the reaction CrCl$_4$(g) + e⁻ → CrCl$_3$⁻(g) + Cl(g) was studied in r2SCAN-D4//ωB97X-D3(BJ) (remark: not checked against measurements), where its 0 K thermochemical threshold energy equals -0.31 eV.